First-principles data

| formula | symmetry | functional | shear modulus μ [GPa] | Young's modulus (Y) [GPa] |
|---|---|---|---|---|
| HfZnGe | No. 139 | r2SCAN | 60 | 155 |